First-principles data

We ran r2SCAN on Ir₈Fe (space group I4/mmm) (+2% biaxial strain parallel to (001)) and found that its strain normal to the (001) plane is -1.673 %.